| Crystal | System | Functional | Remark | Mean nearest-neighbor distance of Zn [Å] | Displacement of Zn from the lattice site [Å] | Mean nearest-neighbor distance of the replaced atom in the undoped host [Å] |
|---|---|---|---|---|---|---|
| crystalline GaSb (F-43m) containing 6.25 Zn_Ga impurities per hundred Ga sites (1.1×10²¹ cm⁻³) | neutral dopants periodically arranged on sites of -43m symmetry, undoped lattice constants from r2SCAN+rVV10 | r2SCAN | not checked against measurements | 2.606 | 0.00 | 2.643 |